Simulation summary

CaNiPt (space group Imma) by DFT-r2SCAN -> formation energy per atom -0.67 eV per atom
LaFe5O12 (space group #162) by DFT-r2SCAN -> formation energy per atom -1.72 eV per atom